Calculated properties

According to transition-state theory on optB88-vdW//r²SCAN+rVV10, bis(ethylcyclopentadienyl)ruthenium adsorbed on a full inhibitor layer of aniline (bound by aniline → C6H6N* + ½ H2; 4.5 per nm²) on bare TiN(100) (1.78 nm² cell, gas at 10 Pa) (remark: not checked against measurements; with estimated vibrations) has a log10 of the equilibrium site occupancy (fraction of sites) by the intact molecule at 250 °C, neglecting reactions of -8.4. At the transition-state theory on HSE06-D3(BJ)//r²SCAN+rVV10 level, MoO2Br2 adsorbed on a full inhibitor layer of aniline (bound by aniline + OH* → C6H6N* + H2O; 4.5 per nm²) on a-Al2O3 slab with 7.2 surface OH per nm² (1.11 nm² cell, gas at 10 Pa) (remark: not checked against measurements; one patch of a glass that a learned potential made; the slab has a lower form; with estimated vibrations) shows a log10 of the equilibrium site occupancy (fraction of sites) by the intact molecule at 400 °C, neglecting reactions of -10.9. At the transition-state theory on rev-vdW-DF2//r²SCAN+rVV10 level, tricarbonyl(trimethylenemethane)ruthenium adsorbed on a full inhibitor layer of 1-hexyne (bound by BuCCH → C6H9* + ½ H2; 6.1 per nm²), less one molecule per cell, on clean Cu(111) (1.48 nm² cell, gas at 10 Pa) (remark: not checked against measurements; with estimated vibrations) shows a log10 of the equilibrium site occupancy (fraction of sites) by the intact molecule at 250 °C, neglecting reactions of -10.6. At the transition-state theory on r²SCAN+rVV10 level, tetrakis(ethylmethylamido)hafnium adsorbed on a full inhibitor layer of butylphosphonic acid (bound by BuPO3H2 → PC4H10O3* + ½ H2; 5.7 per nm²), less one molecule per cell, on clean Ru(0001) (1.57 nm² cell, gas at 10 Pa) (remark: not checked against measurements; the reference layer relaxed to a lower form; with estimated vibrations) shows a log10 of the equilibrium site occupancy (fraction of sites) by the intact molecule at 250 °C, neglecting reactions of -10.9. According to transition-state theory on ωB97M-V//r²SCAN+rVV10, TiCl4 adsorbed on a full inhibitor layer of acetylacetone (enol) (bound by Hacac + NH2* → C5H7O2* + NH3; 3.4 per nm²), less one molecule per cell, on a-Si3N4 slab terminated by NH2 (4.3 nm⁻²) and NH (4.3 nm⁻²) (1.16 nm² cell, gas at 10 Pa) (remark: not checked against measurements; one patch of a glass that a learned potential made; the slab has a lower form; with estimated vibrations) has a log10 of the equilibrium site occupancy (fraction of sites) by the intact molecule at 250 °C, neglecting reactions of -4.1. At the transition-state theory on ωB97M-V//r²SCAN+rVV10 level, bis(ethylcyclopentadienyl)ruthenium adsorbed on 4H-SiC(0001) surface with one OH group bonded to each topmost Si (0.98 nm² cell, gas at 10 Pa) (remark: not checked against measurements; on the hexagonally stacked one of this polytype's two terraces) shows a log10 of the equilibrium site occupancy (fraction of sites) by the intact molecule at 250 °C, neglecting reactions of -5.9. According to transition-state theory on r²SCAN+rVV10, (dimethylamino)trimethylsilane adsorbed on bare tetragonal W2N(001), of the β-Mo2N type (1.46 nm² cell, gas at 10 Pa) (remark: not checked against measurements; the slab has a lower form) has a log10 of the equilibrium site occupancy (fraction of sites) by the intact molecule at 250 °C, neglecting reactions of -0.1. According to transition-state theory on rev-vdW-DF2//r²SCAN+rVV10, tetrakis(dimethylamido)hafnium adsorbed on a full inhibitor layer of (dimethylamino)trimethylsilane (bound by SiMe3(NMe2) → SiC5H14N* + ½ H2; 2.0 per nm²) on clean W(110) (1.48 nm² cell, gas at 10 Pa) (remark: not checked against measurements; with estimated vibrations) has a log10 of the equilibrium site occupancy (fraction of sites) by the intact molecule at 250 °C, neglecting reactions of -10.6. According to transition-state theory on optB88-vdW//r²SCAN+rVV10, bis(cyclopentadienyl)dimethylhafnium adsorbed on a full inhibitor layer of aniline (bound by aniline + OH* → C6H6N* + H2O; 4.2 per nm²) on a-HfO2 slab with 6.7 surface OH per nm² (1.19 nm² cell, gas at 10 Pa) (remark: not checked against measurements; one patch of a glass that a learned potential made; with estimated vibrations) has a log10 of the equilibrium site occupancy (fraction of sites) by the intact molecule at 250 °C, neglecting reactions of -6.6. At the transition-state theory on r²SCAN+rVV10 level, 3-hexyne adsorbed on SiOCH model surface of methylated a-SiO2 (2.8 Si-CH3/nm², 1.4 OH/nm²) (1.45 nm² cell, gas at 10 Pa) (remark: not checked against measurements; one patch of a glass that a learned potential made; the slab may have a lower form) shows a log10 of the equilibrium site occupancy (fraction of sites) by the intact molecule at 250 °C, neglecting reactions of -5.9. At the transition-state theory on r²SCAN+rVV10 level, HfCl4 adsorbed on a full inhibitor layer of butanal (bound by butanal + H* → C4H9O*; 3.0 per nm²), less one molecule per cell, on hydroxylated m-ZrO2(-111) with 4.5 bridging OH/nm² (1.33 nm² cell, gas at 10 Pa) (remark: not checked against measurements; with estimated vibrations) shows a log10 of the equilibrium site occupancy (fraction of sites) by the intact molecule at 250 °C, neglecting reactions of 0.0. At the transition-state theory on r²SCAN+rVV10 level, Mo(C6H6)2 adsorbed on a full inhibitor layer of acetylacetone (enol) (bound by Hacac → C5H7O2* + ½ H2; 3.3 per nm²), less one molecule per cell, on clean Mo(110) (1.54 nm² cell, gas at 10 Pa) (remark: not checked against measurements; a structure isn't fully relaxed; with estimated vibrations) shows a log10 of the equilibrium site occupancy (fraction of sites) by the intact molecule at 250 °C, neglecting reactions of -5.5. At the transition-state theory on optB88-vdW//r²SCAN+rVV10 level, tetrakis(dimethylamido)hafnium adsorbed on a full inhibitor layer of bis(dimethylamino)dimethylsilane (bound by SiMe2(NMe2)2 → SiC6H17N2* + ½ H2; 1.2 per nm²) on bare Pt(111) (1.67 nm² cell, gas at 10 Pa) (remark: not checked against measurements; with estimated vibrations) shows a log10 of the equilibrium site occupancy (fraction of sites) by the intact molecule at 250 °C, neglecting reactions of -6.1. At the transition-state theory on r²SCAN+rVV10 level, (ethylcyclopentadienyl)(pyrrolyl)ruthenium adsorbed on amorphous WO3 slab with a surface OH density of 4.1 per nm², modeling the native oxide on tungsten (1.46 nm² cell, gas at 10 Pa) (remark: not checked against measurements; one patch of a glass that a learned potential made) shows a log10 of the equilibrium site occupancy (fraction of sites) by the intact molecule at 250 °C, neglecting reactions of -1.2.